DFT results

maldonite (Au<sub>2</sub>Bi), pressurized to 1 GPa | rVV10 | density of states within about 0.2 eV of the Fermi level: 0.236 states/eV per atom
AlCu (R-3m, #166), -1% (0001) biaxial strain | optB88-vdW | density of states within about 0.2 eV of the Fermi level: 0.328 states/eV per atom | mean Fermi velocity: 9.473 10⁵ m/s | energy relative to the unstrained cell: 1.363 meV/atom | mean in-plane stress, positive in tension: -1.776 GPa
Mn<sub>3</sub>InC (Pm-3m, #221), keeping the Ti<sub>3</sub>InC lattice | WC | density of states within about 0.2 eV of the Fermi level: 0.720 states/eV per atom | spin polarisation near the Fermi level: -39.36 % | largest spin moment on one atom: 2.987 μB
MgIr<sub>2</sub>Sn (Fm-3m, #225) | PBE | density of states within about 0.2 eV of the Fermi level: 0.465 states/eV per atom | mean Fermi velocity: 3.357 10⁵ m/s
Fe7Ni (Im-3m), +1.6% biaxial strain in the (111) plane | LDA | density of states within about 0.2 eV of the Fermi level: 1.130 states/eV per atom | spin polarisation near the Fermi level: -18.06 % | largest spin moment on one atom: 2.519 μB
SrCaHfAlO<sub>6</sub> (F-43m, #216) | optB88-vdW | density of states within about 0.2 eV of the Fermi level: 0.444 states/eV per atom
SrHfP<sub>2</sub> (R-3m, #166), pressurized to 2 GPa | PBEsol | density of states within about 0.2 eV of the Fermi level: 0.157 states/eV per atom | mean Fermi velocity: 6.144 10⁵ m/s
CuInSn<sub>2</sub>O<sub>6</sub> (Pmm2, #25), +2.4% uniaxial deformation along [001] | LDA | density of states within about 0.2 eV of the Fermi level: 0.277 states/eV per atom | spin polarisation near the Fermi level: -64.32 % | largest spin moment on one atom: 0.188 μB | energy relative to the unstrained cell: 2.252 meV/atom | uniaxial stress, positive in tension: 2.211 GPa
NbMoN<sub>2</sub> (P-3m1, #164), (0001)-plane biaxial strain: +3%, cell clamped out of plane | revPBE | density of states within about 0.2 eV of the Fermi level: 0.486 states/eV per atom
TiMoSe<sub>4</sub> (P-6m2, #187) | PBE+rVV10L (remark: doubtful) | density of states within about 0.2 eV of the Fermi level: 0.236 states/eV per atom
L12 Pt<sub>3</sub>Zn (Pm-3m, #221) | AM05 | density of states within about 0.2 eV of the Fermi level: 0.897 states/eV per atom
GaAlNAs (Pmm2, #25), keeping the GaAlNP lattice | SCAN | density of states within about 0.2 eV of the Fermi level: 0.090 states/eV per atom
ReSSe, sheet | LDA | density of states within about 0.2 eV of the Fermi level: 0.535 states/eV per atom
Ge<sub>2</sub>Au<sub>2</sub>Te<sub>5</sub> (P-3m1, #164) | rVV10 (remark: doubtful) | density of states within about 0.2 eV of the Fermi level: 0.433 states/eV per atom
β-zirconium monosilicide, -1.5% (010) biaxial strain | PBE | density of states within about 0.2 eV of the Fermi level: 0.276 states/eV per atom | energy relative to the unstrained cell: 8.527 meV/atom | mean in-plane stress, positive in tension: -5.293 GPa
MoAg (P4/nmm, #129) | r2SCAN | density of states within about 0.2 eV of the Fermi level: 0.797 states/eV per atom | mean Fermi velocity: 4.218 10⁵ m/s
YRe<sub>2</sub>SiC (Cmcm, #63), pressurized to 8 GPa | optB86b-vdW | density of states within about 0.2 eV of the Fermi level: 0.425 states/eV per atom
PtPdGeSi (Pmc21) | SCAN | density of states within about 0.2 eV of the Fermi level: 0.236 states/eV per atom
trigonal barium silicide | PBE+D3(BJ) | density of states within about 0.2 eV of the Fermi level: 0.285 states/eV per atom | mean Fermi velocity: 5.878 10⁵ m/s
HfZrC2 (P4/nmm) | PBEsol | density of states within about 0.2 eV of the Fermi level: 0.144 states/eV per atom
ordered Ge<sub>0.25</sub>Si<sub>0.75</sub>C (R3m, #160), pressurized to 15 GPa | PBE | density of states within about 0.2 eV of the Fermi level: 0.101 states/eV per atom
ZrPtSSe<sub>3</sub> (P3m1, #156) | PBE+D3(BJ) | density of states within about 0.2 eV of the Fermi level: 0.160 states/eV per atom
TiPtTe<sub>4</sub> (P2/m, #10) | WC | density of states within about 0.2 eV of the Fermi level: 0.609 states/eV per atom | spin polarisation near the Fermi level: 14.21 % | largest spin moment on one atom: 0.145 μB
YHf<sub>2</sub>Zr (Pmm2, #25), +1.2% uniaxial deformation along [001] | revPBE | density of states within about 0.2 eV of the Fermi level: 0.883 states/eV per atom | mean Fermi velocity: 2.698 10⁵ m/s | energy relative to the unstrained cell: 1.225 meV/atom | uniaxial stress, positive in tension: 1.279 GPa
LaIr<sub>3</sub>Si<sub>2</sub> (P6/mmm, #191), -2% (0001) biaxial strain | PBE (remark: doubtful) | density of states within about 0.2 eV of the Fermi level: 0.351 states/eV per atom
HgZnTe2 (R-3m) | PBEsol | density of states within about 0.2 eV of the Fermi level: 0.570 states/eV per atom | mean Fermi velocity: 6.738 10⁵ m/s
Li<sub>2</sub>AgF<sub>4</sub> (Cmmm, #65) | PBE (remark: doubtful: the average over energy may be far from the value at the Fermi level itself, and can even change the other way) | density of states within about 0.2 eV of the Fermi level: 0.672 states/eV per atom
LaFeSi (P4/nmm), -3% uniaxial strain along [001] | PBEsol | density of states within about 0.2 eV of the Fermi level: 0.860 states/eV per atom | energy relative to the unstrained cell: 3.592 meV/atom | uniaxial stress, positive in tension: -2.120 GPa
elemental magnesium (Mg) (C2/m, #12) | TPSS (remark: doubtful) | density of states within about 0.2 eV of the Fermi level: 0.437 states/eV per atom | mean Fermi velocity: 8.680 10⁵ m/s
NiAs-type chromium monoantimonide | PBEsol | density of states within about 0.2 eV of the Fermi level: 0.591 states/eV per atom | spin polarisation near the Fermi level: 22.76 % | largest spin moment on one atom: 2.562 μB; vs experiment: ordered moment 2.7 μB (hexagonal, for Cr, neutron diffraction)
CoAl<sub>3</sub> (Pm-3m, #221), -3% uniaxial deformation along [111] | r2SCAN | density of states within about 0.2 eV of the Fermi level: 0.325 states/eV per atom | energy relative to the unstrained cell: 8.478 meV/atom | uniaxial stress, positive in tension: -7.264 GPa
VPtNi (Pmmm), +3% biaxial strain in the (001) plane, other dimensions held | LDA | density of states within about 0.2 eV of the Fermi level: 0.905 states/eV per atom